Calculated properties

ZB gallium(III) arsenide, v_As–H_i complex, defect charge 0, Cs point symmetry
functional: RPBE at r²SCAN's lattice
remark: the cell may be too small
bond length r(H–Ga) at the defect centre (64-site cell, one-point Brillouin-zone sampling): 1.576 Å

CuAu-I ordered InGaAs2 (P-4m2, tetragonal), S_As–H_i complex, mostly random alloy modeled as a (001) monolayer superlattice of In and Ga, 0 charge state, Cs point symmetry
functional: PBEsol at r²SCAN's lattice
bond length r(H–Ga) at the defect centre (64-site cell, one-point Brillouin-zone sampling): 1.629 Å
bond length r(S–Ga) at the defect centre (64-site cell, one-point Brillouin-zone sampling): 2.369 Å

3C-gallium(III) phosphide, Te_P–H_i complex, defect charge 0, point group C3v
functional: RPBE at r²SCAN's lattice
remark: the cell may be too small
bond length r(H–Ga) at the defect centre (64-site cell, one-point Brillouin-zone sampling): 1.641 Å